Q: What does r2SCAN+U give for Li2 Ni1 Np1 O6 [P1]?
A: The energy of formation is -2.0 eV per atom.

Task: estimate the r2SCAN+U result for ZnMn3(P2O7)2 [P21/c].
Answer: electrons per atom (filled shells, O 2p) 5.1 and band centre from the valence band top (filled shells, O 2p) -4.22 eV

Task: estimate the DFT-r2SCAN result for Mg13Pt2 [P-1].
Answer: mean Bader charge (Mg) 0.81 e and mean Bader charge (Pt) -5.24 e

Task: estimate the DFT-r2SCAN result for Mg2 O7 P1 V1 [Cm].
Answer: quadrupole coupling size (V) 11.1 MHz, highest NQR line (V) 2.34 MHz, field gradient Vzz (P) 3.82 ×10²¹ V/m² and field gradient's asymmetry (P) 0.19

Task: estimate the DFT-r2SCAN result for Ni1 Y3 Zn3 [Imm2].
Answer: mean Bader charge (Y) 1.53 e, mean Bader charge (Ni) -1.17 e and mean Bader charge (Zn) -1.14 e

Q: What does DFT-r2SCAN give for RhPd3Si4 [Pm]?
A: The field gradient Vzz (Rh) is -2.80 ×10²¹ V/m² and the field gradient's asymmetry (Rh) is 0.03.

Q: What does DFT-r2SCAN give for LaCuAl [C2/m]?
A: The resistivity times mean free path along worst axis is 19.0 ×10⁻¹⁶ Ω m².

Task: estimate the DFT-r2SCAN result for Ba2 In4 Ir1 Pd1 [Amm2].
Answer: energy of formation -0.6 eV per atom

Task: estimate the r2SCAN shifted to the HSE06 gap result for BaSr(SeO3)2 [R-3].
Answer: refractive index at 589 nm (across c) 1.85 and refractive index at 589 nm (along c) 1.70

Task: estimate the DFT-r2SCAN result for Ir1 Mg1 Si1 [Pnma].
Answer: states at Fermi level with spin-orbit coupling 0.35 per eV per atom and cohesive energy with spin-orbit coupling 4.99 eV/atom

Task: estimate the DFT-r2SCAN result for Mn1 Zr2 [C2/m].
Answer: largest spin moment within a sphere 3.63 μB

Task: estimate the r2SCAN+rVV10 result for InGaSnF6 [P3m1].
Answer: volume 16 Å³ per atom

Q: What does DFT-r2SCAN give for Ge1 O5 Pu1 Sr1 [C2/c]?
A: The sizes of spin moments (with spin-orbit coupling, Pu) is 3.29 μB and the net spin moment (with spin-orbit coupling) is 3.84 μB per formula unit.

Task: estimate the r2SCAN+SOC result for O8 Sn1 Zr3 [I-42m].
Answer: r2SCAN gap with the coupling 4.46 eV

Task: estimate the DFT-r2SCAN result for calcium dicarbide [Immm].
Answer: calculated band gap 2.8 eV

Task: estimate the DFT-r2SCAN result for Mn3 Ru1 Ti4 [P4/mmm].
Answer: magnetisation 0.27 T and spin polarisation at Fermi level -68 %